Zn5SSe3Te (Imm2), -0.8% biaxial strain in the (001) plane | RPBE | strain energy Es 0.622 meV per atom | average in-plane normal stress (+ tensile, − compressive) -0.541 GPa
Cd4HgS2Te3 (Cm), +1% biaxial strain in the (100) plane | MACE-MPA-0 (machine-learned potential) | strain energy Es 1.176 meV per atom | average in-plane normal stress (+ tensile, − compressive) 0.583 GPa
NaAu2 (Fd-3m), -0.5% biaxial strain in the (001) plane | DFT-PBEsol (remark: doubtful: it includes the strain energy of another functional's geometry) | strain energy Es -1.790 meV per atom
Ag2ZnC4N4S4 (C2/c), -0.75% uniaxial strain along [100] | DFT-PBEsol | strain energy Es 0.121 meV per atom | uniaxial stress σ (positive in tension) -0.205 GPa
Co3Cu4Pt (P3m1), +2.4% (0001) biaxial strain, out-of-plane dimension fixed | EAM (force field) | strain energy Es 14.15 meV per atom | average in-plane normal stress (+ tensile, − compressive) 7.500 GPa
Ba3ZrTi2O9 (Cmm2), (100) biaxial strain, ε = -0.8% | DFT-PBEsol | strain energy Es 1.747 meV per atom | average in-plane normal stress (+ tensile, − compressive) -2.358 GPa
Cu2InGaO4 (P-3m1), uniaxially strained by -2.4% along [1-100] | DFT-PBEsol | strain energy Es 3.341 meV per atom | uniaxial stress σ (positive in tension) -3.422 GPa
MoS2, sheet, +2.4% biaxial strain in its plane | DFT (LDA) | strain energy Es 17.91 meV per atom | average in-plane stress (tensile positive) 4.039 N/m